Computed values

Compound; Symmetry; Theory; Remark; Result
BiInTe3; P21/m; r2SCAN+rVV10; elastically unstable; "elastic stiffness constant C44 3.4 GPa; elastic stiffness constant C55 2.0 GPa; elastic stiffness constant C66 -2.6 GPa; elastic stiffness constant C15 -0.3 GPa; elastic stiffness constant C25 1.9 GPa; elastic stiffness constant C35 0.6 GPa"
Zn2Fe3RhO8; R-3m; r2SCAN+U; -; "elastic stiffness constant C11 294 GPa; elastic stiffness constant C12 141 GPa; elastic stiffness constant C13 134 GPa; elastic stiffness constant C33 297 GPa; elastic stiffness constant C44 54.7 GPa; elastic stiffness constant C14 10.3 GPa"
RhTi₆S₁₂; C2/m; r2SCAN; -; elastic stiffness constant C46 -7.8 GPa
V₇O₁₃; P1; r2SCAN+U; -; "elastic stiffness constant C11 313 GPa; elastic stiffness constant C12 142 GPa; elastic stiffness constant C13 132 GPa; elastic stiffness constant C22 365 GPa; elastic stiffness constant C23 115 GPa; elastic stiffness constant C33 322 GPa"